DFT results

aqueous conversion of [Zn(C2H8N2)(H2O)4]²⁺ (octahedral, singlet, ligand bound by 2 amine N) to [Zn(C2H8N2)(H2O)2]²⁺ (tetrahedral, singlet, ligand bound by 2 amine N), balanced by liquid water; ligand, in any protonation state: ethylenediamine by ωB97M-V/SMD//B3LYP-D4 with no outer waters (remark: not checked against measurements) => ΔG°(25 °C) 14.3 kJ mol⁻¹
aqueous conversion of [Ni(C2H3O2)2(H2O)3] (distorted octahedral, triplet, ligand bound by 3 carboxyl O) to [Ni(C2H3O2)2(H2O)2] (octahedral, triplet, ligand bound by 4 carboxyl O), balanced by liquid water; ligand, in any protonation state: acetate by r2SCAN-D4/SMD//B3LYP-D4 with no outer waters (remark: not checked against measurements) => ΔG°(25 °C) 4.0 kJ mol⁻¹